DFT results

When the reaction GaCl(g) → GaCl* (adsorption of a growth species) on (2×2) reconstruction of clean GaAs(111)A (cell cross-section 1.66 nm² parallel to the surface) is calculated with HSE06-D3(BJ)//r2SCAN+rVV10 (remark: not checked against measurements), the adsorption energy (negative if bound) is -0.02 eV.